Calculated properties

Task: estimate the r²SCAN result for BaPdPtSn (space group No. 160) (remark: metallic, and in good metals electrons carry most of the heat).
Answer: bulk over shear modulus 2.58, longitudinal sound speed 3.33 km/s, transverse sound speed 1.69 km/s, mean sound speed 1.89 km/s, Debye temperature 190 K and minimum lattice thermal conductivity 0.43 W/(m K)

Q: What does r²SCAN give for VZnGa (space group No. 129)?
A: The unscreened plasma energy of free electrons is 3.66 eV, the least unscreened plasma energy over polarisations is 2.59 eV, the lowest plasmon is 15.91 eV, the sunlight absorbed by an opaque piece is 40 %, the daylight through a 10 nm film is 11 % and the width of hyperbolic range is 0.00 eV.

Q: What does r²SCAN give for Sr$_{4}$N$_{2}$F$_{5}$ (space group No. 71)?
A: The site moments (N) is 0.21 μB.

Q: What does r²SCAN give for Mg$_{2}$Pd$_{2}$Al$_{3}$ (space group No. 12)?
A: The states at the Fermi level is 0.26 per eV per atom.

Task: estimate the r2SCAN + SOC result for YCuW2O8 (space group #2).
Answer: valence spin splitting 0.00 meV, valence spin splitting coefficient α 0.00 eV Å, conduction spin splitting 0.00 meV and conduction spin splitting coefficient α 0.00 eV Å

Task: estimate the r²SCAN result for CaCoRuSi$_{2}$ (space group No. 119).
Answer: mean Bader basin volume (Ca) 12.6 Å³, mean Bader basin volume (Co) 14.5 Å³, mean Bader basin volume (Ru) 20.9 Å³ and mean Bader basin volume (Si) 15.7 Å³

Q: What does r²SCAN give for Sr$_{2}$Mg$_{3}$Ag$_{2}$ (space group No. 12)?
A: The interband ε2 (0.5 eV) is 83, the interband ε2 (0.75 eV) is 61, the interband ε2 (1 eV) is 31, the interband ε2 (1.25 eV) is 18, the interband ε2 (1.5 eV) is 13 and the interband ε2 (2 eV) is 10.

Q: What does r2SCAN+rVV10 give for CsBiP2S6 (space group P21)?
A: The bulk modulus is 19 GPa.

Q: What does r²SCAN give for VCrSi$_{4}$ (space group No. 12)?
A: The plasma frequency is 3.33 eV, the rms Fermi velocity is 3.60 ×10⁵ m/s, the resistivity times mean free path is 16.5 ×10⁻¹⁶ Ω m², the lowest plasma frequency is 2.39 eV, the highest plasma frequency is 4.03 eV and the resistivity times mean free path along best axis is 12.4 ×10⁻¹⁶ Ω m².

Task: estimate the r²SCAN result for SrZn$_{2}$Ge$_{2}$ (space group No. 139).
Answer: volume 20 Å³ per atom

Task: estimate the r²SCAN result for NiCu$_{3}$ (space group No. 139).
Answer: field gradient Vzz (Ni) -0.28 ×10²¹ V/m², field gradient's asymmetry (Ni) 0.00, quadrupole coupling size (Ni) 1.11 MHz and highest NQR line (Ni) 0.557 MHz

Q: What does r²SCAN give for La$_{2}$Au$_{4}$ZnSi$_{3}$ (space group No. 115)?
A: The unscreened plasma energy of free electrons is 4.57 eV, the least unscreened plasma energy over polarisations is 3.82 eV, the lowest plasmon is 13.23 eV, the sunlight absorbed by an opaque piece is 44 %, the daylight through a 10 nm film is 25 % and the width of hyperbolic range is 0.00 eV.